First-principles data

| compound | method | remark | reaction energy at infinite separation of the adsorbed species [eV] |
|---|---|---|---|
| step from cyclo[CCH2CH2CH(O)CHCH2CH2CH]* and O* (initial state) to cyclo[CCH(O)CH2CH2CCHCH2CH2]* and OH* (final state) on the Ru(0001) facet | RPBE//rev-vdW-DF2 | not checked against measurements | 0.57 |